| Crystal | Space group | Functional | Js [T] | P(EF) [%] |
|---|---|---|---|---|
| Na6SbF12 | R-3 | DFT (r2SCAN) | 0.043 | -100 |